Simulation summary

We ran DFT-r2SCAN on an In atom (bonded to 5 O; 3.98 Å from the defect) at an O vacancy holding one H (charge -1; as H on metal; the missing O was bonded to 1 Ga and 2 Zn; nearest metals Ga at 1.8 Å, Zn at 2.0 Å, Zn at 2.7 Å, Ga at 3.0 Å and Ga at 3.3 Å) in a-InGaZnO4 obtained at a quenching rate of 3 K ps⁻¹ (remark: not checked against measurements; a learned potential made the glass; metals trap two of the electrons, and in HSE06 such forms are almost never as stable as charge +1; includes a lasting rearrangement of the glass; without the cell's charged background, about 0.2 eV higher per unit of positive charge; with the core hole its sign may differ) and found that its initial-state In 1s binding-energy shift (relative to its element's mean in the defect-free film) is 0.37 eV and its initial-state In 1s binding-energy shift (relative to the same atom without the defect) is -0.03 eV.